| Crystal | Symmetry | Case | Theory | Remark | Formation energy from the elements [eV/atom] | expt. |
|---|---|---|---|---|---|---|
| NbInLu₄O₁₀ | Cc | - | r²SCAN | doubtful: it includes the strain energy of another functional's geometry | -3.22 | - |
| calcium sulfate | Pmn2₁ | - | SevenNet-0 (machine-learned potential) | - | -2.22 | CaSO4 (Cmcm): formation enthalpy -1432.7 kJ/mol (298 K) |
| SnHfS₂Se₂ | - | 2D form | r²SCAN | doubtful: it includes the strain energy of another functional's geometry | -1.01 | - |
| HfV2GeSi | Pbcm | - | PBE | - | -0.47 | - |
| ZrHf₂C₃ | P2₁/m | - | PBEsol | - | -1.00 | - |
| Bi₄Cu₇Mn | Amm2 | - | PBEsol | doubtful: it includes the strain energy of another functional's geometry | 0.14 | - |
| TiSSe | P3m1 | - | PW91 | doubtful: it includes the strain energy of another functional's geometry | -1.22 | - |
| TaW₃Si₈ | Immm | - | PET-OMat-S (machine-learned potential) | - | -0.34 | - |
| WOS | Cmmm | - | PW91 | doubtful: it includes the strain energy of another functional's geometry | -1.04 | - |
| AlGaInAs₃ | P3m1 | - | PBE | - | -0.33 | - |
| gold difluoride | Pbca | - | LDA | doubtful | -0.95 | - |
| MgY2NiCd | Cmmm | - | PET-OMat-S (machine-learned potential) | - | -0.35 | - |